HSE06 predicts that gold on a lattice site next to antimony on a lattice site (Au$_\text{Si}$–Sb$_\text{Si}$) in silicon-I (charge 0, spin 1, about C3v symmetry, nucleus: Si with 3 Si at 2.31 to 2.35 Å and 1 Au at 2.39 Å, 2.39 Å from the atom with the most spin, mean of 3 alike) (remark: the ground state is unsure; the isotropic part lacks core polarization) has a ²⁹Si a$_{iso}$ of -49.0 MHz and an anisotropic part b of the silicon-29 hyperfine interaction (where A∥ = a + 2b) of -15.3 MHz.
HSE06 predicts that the chromium interstitial (Cr$_\text{i}$) in zinc-blende Si$_{0.5}$Ge$_{0.5}$ (an ordered alloy, charge +1, spin 5/2, about Td symmetry, nucleus: Si with 4 Ge at 2.40 Å, 6.07 Å from the atom with the most spin, mean of 12 alike) (remark: the isotropic part lacks core polarization) has a ²⁹Si a$_{iso}$ of -0.96 MHz and an anisotropic part b of the silicon-29 hyperfine interaction (where A∥ = a + 2b) of -0.12 MHz.
PBEsol on HSE06 geometries predicts that aluminum at the silicon position next to zirconium at the silicon position (Al$_\text{Si}$–Zr$_\text{Si}$) in quartz (silicon dioxide) [P3$_{2}$21, trigonal] (charge 0, spin 1/2, about C1 symmetry, nucleus: Si with 4 O at 1.60 to 1.62 Å, 3.46 Å from the atom with the most spin) (remark: HSE06, which gave the structure, may spread the hole too far; the isotropic part lacks core polarization) has a ²⁹Si a$_{iso}$ of 13.3 MHz and an anisotropic part b of the silicon-29 hyperfine interaction (where A∥ = a + 2b) of -0.74 MHz.
DD-PBE0 on HSE06 geometries gives chlorine at the carbon position next to magnesium at the silicon position (Cl$_\text{C}$–Mg$_\text{Si}$) in 4H-silicon carbide (4H polytype, charge 0, spin 1/2, on the hexagonal site of C and the quasi-cubic site of Si, about C1 symmetry, nucleus: Si with 3 C at 1.83 Å, 1 Cl at 2.47 Å and 3 Si at 2.61 to 2.64 Å, with the most spin) (remark: the isotropic part lacks core polarization) a ²⁹Si a$_{iso}$ of -99.9 MHz and an anisotropic part b of the silicon-29 hyperfine interaction (where A∥ = a + 2b) of -45.7 MHz.
r²SCAN on HSE06 geometries gives vanadium at the silicon position in β-silicon nitride (charge -2, spin 3/2, about Cs symmetry, nucleus: Si with 4 N at 1.64 to 1.77 Å, 2.98 Å from the atom with the most spin) (remark: the isotropic part lacks core polarization) a ²⁹Si a$_{iso}$ of -8.64 MHz and an anisotropic part b of the silicon-29 hyperfine interaction (where A∥ = a + 2b) of -0.46 MHz.
PBEsol on HSE06 geometries gives phosphorus at the silicon position next to an oxygen vacancy (P$_\text{Si}$–V$_\text{O}$) in hafnon (hafnium orthosilicate) (charge 0, spin 1/2, about Cs symmetry, nucleus: Si with 4 O at 1.62 to 1.63 Å, 3.59 Å from the atom with the most spin) (remark: this charge is never the stable one; the isotropic part lacks core polarization) a ²⁹Si a$_{iso}$ of -43.4 MHz and an anisotropic part b of the silicon-29 hyperfine interaction (where A∥ = a + 2b) of -0.96 MHz.
HSE06 gives cobalt at the silicon position (Co$_\text{Si}$) in sinoite (disilicon dinitride oxide) (charge -1, spin 2, about C1 symmetry, nucleus: Si with 1 O at 1.59 Å and 3 N at 1.73 to 1.74 Å, 3.16 Å from the atom with the most spin) (remark: the isotropic part lacks core polarization) a ²⁹Si a$_{iso}$ of -5.54 MHz and an anisotropic part b of the silicon-29 hyperfine interaction (where A∥ = a + 2b) of -0.90 MHz.